Simulation summary

PBEsol gives monoclinic lithium triniobate (space group No. 15) a hole mass (harmonic mean over directions) of 1.920 m_e, a shear modulus (Hill average) of 56.24 GPa, a Young's modulus (Hill average) of 142.8 GPa, a Poisson's ratio (Hill average) of 0.269 and a longitudinal speed of sound in a polycrystal of 5.957 km/s.
optB88-vdW gives monoclinic Al2Se5 (space group No. 12) a hole mass (harmonic mean over directions) of 0.828 m_e.
r²SCAN+rVV10 predicts that tetragonal NbGaPb2O6 (space group No. 123) has a hole mass (harmonic mean over directions) of 0.495 m_e.
PBEsol predicts that Sr4N2ClI (space group R-3m) (remark: doubtful) has a hole mass (harmonic mean over directions) of 2.346 m_e.
rMGGAC predicts that orthorhombic AgNa2I3 (space group No. 71) (remark: doubtful) has a hole mass (harmonic mean over directions) of 1.277 m_e.
PBEsol predicts that In4Br3Cl (space group Cm) has a hole mass (harmonic mean over directions) of 0.253 m_e, a shear modulus (Hill average) of 9.13 GPa, a Young's modulus (Hill average) of 23.93 GPa, a highest zone-centre vibration of the computed cell of 127.6 cm⁻¹, an energy of mixing from InCl and InBr in the Cmcm structure of 3.680 meV/atom and a Poisson's ratio (Hill average) of 0.311.
PBEsol gives Ga3AlAsSbP2 (space group Pmm2) (remark: doubtful) a hole mass (harmonic mean over directions) of 0.300 m_e.
PBEsol gives BaLaNO (space group R3m) a hole mass (harmonic mean over directions) of 1.068 m_e, an elastic constant C11 of 140.3 GPa, an elastic constant C12 of 89.16 GPa, an elastic constant C13 of 61.09 GPa, an elastic constant C33 of 157.3 GPa and an elastic constant C44 of -4.24 GPa.
PBEsol gives trigonal Al6PAs4Sb (space group No. 156) a hole mass (harmonic mean over directions) of 0.283 m_e, a shear modulus (Hill average) of 36.79 GPa, a Young's modulus (Hill average) of 93.93 GPa, an elastic constant C11 of 124.0 GPa and an elastic constant C12 of 48.07 GPa.
r2SCAN predicts that tetragonal NaSbW2O8 (space group No. 82) has a hole mass (harmonic mean over directions) of 1.188 m_e.
PBEsol gives tetragonal NbAlPb2O6 (space group No. 87) (remark: doubtful) a hole mass (harmonic mean over directions) of 0.423 m_e.
r²SCAN+D3(BJ) gives In2Al5P3Sb4 (space group R3m) (remark: doubtful: the gap is so narrow that the bands may be inverted) a hole mass (harmonic mean over directions) of 0.224 m_e.
optPBE-vdW gives rhombohedral In2GaLaO6 (space group No. 148) (remark: doubtful) a hole mass (harmonic mean over directions) of 1.873 m_e.
HSE06 predicts that ScAl5N6 (space group P3m1) (remark: doubtful) has a hole mass (harmonic mean over directions) of 1.442 m_e.
r²SCAN+D4 predicts that monoclinic Ca6S5 (space group No. 12) (remark: doubtful) has a hole mass (harmonic mean over directions) of 2.191 m_e.
r2SCAN gives tetragonal AlGaLu3N5 (space group No. 107) a hole mass (harmonic mean over directions) of 0.297 m_e.